AgYO2 (R-3m), on the lattice of KYO2 by mBJ -> calculated bandgap 2.5 eV
In2TeSe (P-6m2), +1.5% biaxial strain in the (0001) plane by HSE06 -> calculated bandgap 0.4 eV
B2 ZnEr, +2% [110] uniaxial strain, lateral dimensions fixed by GGA-PBEsol -> calculated bandgap 0.0 eV
WN (P-6m2, hexagonal), in the unit cell of WC by AM05 -> calculated bandgap 0.0 eV
SiSn (F-43m) by HSEsol -> calculated bandgap 1.0 eV
PtS2, atomically thin sheet by GLLB-SC -> calculated bandgap 2.7 eV
Ge3Si (P63mc, hexagonal), sheared by +3% between the [0001] and [1-100] axes by PW91 -> calculated bandgap 0.2 eV
GaSBr, sheet, +0.5% biaxial strain in its plane by PBE0@PBE -> calculated bandgap 3.1 eV
KCr3O8 (C2/m), no spin by rSCAN -> calculated bandgap 0.0 eV
AlGaSc2O6 (R3, rhombohedral) by GGA-PBE -> calculated bandgap 4.5 eV
CdSiS3, atomically thin sheet by HSE06 -> calculated bandgap 0.0 eV
Mo4Cr2NbHf (P4/mmm, tetragonal), uniaxially strained by +2% along [001] by r²SCAN -> calculated bandgap 0.0 eV